Simulation summary

1. MnCo₂Si₂ (R3̄m), ISPIN = 1: r2SCAN meta-GGA volume per atom 10.5 Å³ per atom
2. Y₆Co₃Ni (Cm): r2SCAN meta-GGA K0 55 GPa
3. Na2FeRhO6 (P21/c): r2SCAN+U net spin moment 0.00 Bohr magnetons per atom
4. Sc2Ge5 (Pmm2): r2SCAN meta-GGA ρ 5.20 g cm⁻³, formation energy ΔEcp relative to the most competing phases 27 meV atom⁻¹, cohesive energy 4.41 eV atom⁻¹, DOS at the Fermi level 0.32 per eV per atom
5. ordered Sc₀.₆In₀.₄N (Cmmm): r2SCAN meta-GGA volume per atom 12.5 Å³ per atom
6. MgBeAl₄Si₂N₈ (P1): r2SCAN meta-GGA ρ 3.24 g cm⁻³, formation energy ΔEcp relative to the most competing phases 42 meV atom⁻¹, cohesive energy 5.69 eV atom⁻¹
7. Si₃O₅NH (Fmm2): r2SCAN+rVV10 ρ 1.84 g cm⁻³, cohesive energy 6.04 eV atom⁻¹
8. NiBSb2 (P-1): r2SCAN+rVV10 volume per atom 18.6 Å³ per atom
9. SrRu₂O₄ (I4₁/amd): r2SCAN meta-GGA K0 157 GPa
10. Sr₄VO₆ (I4/mmm): HSE06 hybrid DFT net spin moment 0.09 Bohr magnetons per atom
11. SrNbWTe5 (P21/m): r2SCAN meta-GGA formation energy per atom -0.67 eV atom⁻¹
12. HfFeZn₂ (R3m): r2SCAN meta-GGA volume per atom 15.1 Å³ per atom
13. MoMn3Si2C2 (P3m1): r2SCAN meta-GGA maximum local magnetic moment 2.10 μ_B, spontaneous magnetization 0.00 T, modulus of the electron spin polarization P(EF) 0.00 %, FM stabilisation energy against the most favourable competing order -27 meV per magnetic atom
14. VSi₆C₆HS₂ (P3m1): PBEsol+DMFT at 600 K with a fixed double counting smaller of the magnetic-ion shares of the valence and conduction band edge states in DMFT, taken as 0 when no gap exists or a wide band sets it 0.00 %
15. KLi₃ThO₄ (P2₁/m): r2SCAN meta-GGA formation energy per atom -2.53 eV atom⁻¹
16. WCuSi (P2/c): r2SCAN meta-GGA ρ 11.47 g cm⁻³, formation energy ΔEcp relative to the most competing phases 61 meV atom⁻¹, cohesive energy 5.61 eV atom⁻¹, DOS at the Fermi level 0.30 per eV per atom
17. TaFeSi (Pnma), ISPIN = 1: r2SCAN meta-GGA ρ 11.14 g cm⁻³, cohesive energy 6.24 eV atom⁻¹, DOS at the Fermi level 0.712 per eV per atom
18. CsGa₃Te₈Cl₁₂ (R32), start: HSE06: G0W0 from HSE06 smallest direct quasiparticle gap from G0W0 on top of HSE06 3.28 eV, minimum direct gap minus fundamental gap (G0W0 on HSE06) 0.07 eV
19. Li5Mn7O16 (Pnnm): r2SCAN+U volume per atom 9.7 Å³ per atom
20. Ba₃Ni₂O₅ (Immm): r2SCAN+U formation energy per atom -2.09 eV atom⁻¹
21. KFe₅Ti₅F₃₆ (P2/m): r2SCAN+U volume per atom 15.2 Å³ per atom
22. HgSiSF6 (P-1), (1-10) surface: r2SCAN meta-GGA (remark: may be polar) E_surf 0.19 J/m^2
23. Mg2HfV (P4/nmm): r2SCAN meta-GGA volume per atom 20.2 Å³ per atom
24. CaMn₂F₆ (P3̄m1): r2SCAN+U ρ 4.00 g cm⁻³
25. GaAlO₃ (R32): r2SCANh formation energy per atom -2.71 eV atom⁻¹
26. GaO (Pnnm): r2SCAN+rVV10 net spin moment 0.00 Bohr magnetons per atom
27. MnSiO3 (C2/c): r2SCAN+U shear elastic modulus 46 GPa, E 119 GPa
28. Ta₃Re₂C₃ (I4/mmm): r2SCAN meta-GGA ρ 16.35 g cm⁻³, formation energy ΔEcp relative to the most competing phases -52 meV atom⁻¹, cohesive energy 8.29 eV atom⁻¹, DOS at the Fermi level 0.23 per eV per atom
29. Tl₃SrBiTe₄ (Cm): r2SCAN+rVV10 K0 20 GPa
30. Cs₂MgGe₄ (Pccn): HSE06 hybrid DFT calculated smallest direct gap 1.96 eV, calculated Eg (with SOC) 1.53 eV
31. FeNi₃Al₄ (Im3̄m): r2SCAN meta-GGA maximum local magnetic moment 1.68 μ_B, spontaneous magnetization 0.19 T, modulus of the electron spin polarization P(EF) 50 %, FM stabilisation energy against the most favourable competing order 29 meV per magnetic atom
32. Heusler Co2MnGa (Fm-3m): r2SCAN meta-GGA shear elastic modulus 103 GPa, E 261 GPa